formula; space group; case; functional; remark; result
MnNb2B2; Immm; -; DFT-r2SCAN; -; net magnetization 0.0 μ_B/atom
InCl3; C2/m; -; r2SCAN+rVV10; -; "avg. Bader charge (In) 1.74 e; avg. Bader charge (Cl) -0.58 e"
Ca2Au6In; P-3m1; -; DFT-r2SCAN; -; "average Bader volume of Ca 13.9 Å3; average Bader volume of Au 24.6 Å3; average Bader volume of In 18.1 Å3"
InPbSe2Br; P2_1/m; -; r2SCAN+rVV10; -; enthalpy of formation -0.7 eV/atom
In2AuCu; Amm2; -; DFT-r2SCAN; -; "lightness in the CIE L*a*b* color space 90; color coordinate a* -1; CIELAB yellow-blue coordinate b* 0.00; C*ab 1"
Zn12Cu5Sc2; R-3m; -; DFT-r2SCAN; -; "avg. Bader charge (Sc) 1.57 e; avg. Bader charge (Cu) -0.28 e; avg. Bader charge (Zn) -0.14 e"
C5H14Cl4N3Sb; P-1; -; r2SCAN+rVV10; -; "elastic shear modulus 3.9 GPa; elastic modulus 10.6 GPa; Poisson's ratio 0.36; density 1.99 g/cc; modulus of hydrostatic compression 12.0 GPa; universal elastic anisotropy (AU) 3.7"
Ba4Bi2O; I4mm; -; r2SCAN+rVV10; -; "elastic stiffness C11 66.6 GPa; elastic stiffness C12 22.3 GPa; elastic stiffness C13 20.1 GPa; elastic stiffness C33 51.7 GPa; elastic stiffness C44 17.2 GPa; elastic stiffness C66 26.9 GPa"
Co4Mn3Sb; I4/mmm; Mössbauer signal from 121Sb nuclei; DFT-r2SCAN; -; "isomer shift (IS) at the Sb site relative to InSb 3.72 mm/s; nuclear quadrupole coupling constant of antimony -0.55 mm/s; Vzz(Sb) 1.25 ×10²¹ V/m²; Sb quadrupolar asymmetry parameter ηQ 0.00"
ZnPt4Ba2Sb3; P-4m2; -; DFT-r2SCAN; -; ρλ product along the least favorable axis 36.8 ×10⁻¹⁶ Ω m²
C7H4OCl2; P2_1; -; r2SCAN+rVV10; -; "electron occupation of the 2p subshell per carbon atom 2.7; centre of gravity of the occupied C 2p states with respect to the top of the valence band -4.88 eV; electron occupation of the 1s subshell per hydrogen atom 0.7; centre of gravity of the occupied H 1s states with respect to the top of the valence band -5.77 eV; electron occupation of the 2p subshell per oxygen atom 4.6; centre of gravity of the occupied O 2p states with respect to the top of the valence band -3.33 eV"
Rh4HfSc2Y; R-3m; -; DFT-r2SCAN; metallic, and in good metals electrons carry most of the heat; "bulk/shear modulus ratio 5.25; P-wave velocity VP 4.49 km/s; shear wave velocity 1.75 km/s; average sound velocity 1.98 km/s; θD 227 K; minimum phonon thermal conductivity 0.66 W m-1 K-1"